Calculated properties

DD-PBE0 predicts that CuBC4N4 (space group P-43m) has a calculated largest spacing between adjacent energy levels near the Fermi level of 6.199 eV and a calculated energy separation between the highest filled and lowest empty states of 6.199 eV.